Simulation summary

delafossite copper(I) ferrite | r2SCAN+U+rVV10 | density: 5.54 g/cm^3 | energy relative to the most stable decomposition products: 10 meV atom⁻¹ [expt.: density 5.41 g/cm³ (delafossite, natural mineral)]
Sr3Mg2CdZn3Sb6 (Pnma) | r2SCAN | density: 5.23 g/cm^3 | energy relative to the most stable decomposition products: 77 meV atom⁻¹ | E_coh per atom: 2.62 eV/atom